Calculated properties

r2SCAN+U gives LuCu6Ta7O22 in C2 a calculated band-gap energy of 2.20 eV.

DFT-r2SCAN predicts that Cs2NaGaOS2 in P21/c has a heat of formation of -1.48 eV atom⁻¹.

Boltzmann equation in PET-MAD, on a structure that the potential relaxed and DFT didn't predicts that ZnAl4P4S in R3m (temperature: 300, grain: 20) has an average phonon thermal conductivity at 300 K from Boltzmann transport with an ML potential of 28.07 W/m·K, a κ_L along the highest-κ_L direction (BTE, MLIP, 300 K) of 34.87 W/m·K, a MLIP-BTE phonon thermal conductivity at 300 K, minimised over all directions of 14.49 W/m·K, a κ_L,max/κ_L,min at 300 K (MLIP, BTE) of 2.41, an average lattice thermal conductivity without isotope scattering at 300 K from the Boltzmann transport equation with a machine-learned interatomic potential of 28.46 W/m·K and an average phonon linewidth as a percentage of frequency at 300 K from a BTE calculation with a machine learning potential (MLP) of 0.59 %.

DFT-r2SCAN gives ZrFe4Zn in F-43m an average volume per atom of 13.8 Å^3/atom.

DFT-r2SCAN predicts that ZnSi3P2 in I-4m2 has a bulk elastic modulus of 94 GPa.

DFT-r2SCAN predicts that Ti2ReSi6 in C222 has an average volume per atom of 13.4 Å^3/atom.

DFT-HSE06 gives Ba2MgB3C3O9N3 in R3 a static relative permittivity of 8.2.

Boltzmann equation in r2SCAN+U predicts that LuTaV2O6 in R3 (temperature: 300) (remark: without scattering by spins) has a r2SCAN+U direction-averaged lattice thermal conductivity κ_L at 300 K of 12.4 W/m·K, a lowest directional κ_L at 300 K (r2SCAN+U, phonon BTE) of 11.87 W/m·K and a ratio of maximum to minimum directional lattice thermal conductivity at 300 K from the Boltzmann transport equation with r2SCAN+U of 1.14.

DFT-r2SCAN predicts that KSrBi in Pnma has a ρ_calc of 4.42 g cm⁻³, an E_compound − E_competing phases of -41 meV/atom and a cohesive energy E_c of 2.53 eV atom⁻¹.

DFT-r2SCAN predicts that YIn2SbO7 in Imma has a total magnetic moment per atom of 0.00 μB/atom.

DFT-r2SCAN gives Sc3Zr2N5 in C2/m (spin-orbit: if heavy) a r2SCAN resistivity of a square wire of width 8 nm at 300 K, including any spin-orbit correction of 21.4 μΩ·cm.

DFT-r2SCAN gives BiTaO4(11-1) in C2/c a surface energy σ of 0.70 J/m^2.

DFT-r2SCAN predicts that BeAl2C2 in P63/mmc has a ρ_calc of 2.86 g cm⁻³ and a cohesive energy E_c of 5.36 eV atom⁻¹.

DFT-r2SCAN predicts that Na3MgP in P4/nmm has a heat of formation of -0.45 eV atom⁻¹.

DFT-r2SCAN predicts that Mg3TeO6 in R3 has an average volume per atom of 10.5 Å^3/atom.

DFT-r2SCAN predicts that CaAgI3 in C2/m has an average volume per atom of 40.7 Å^3/atom.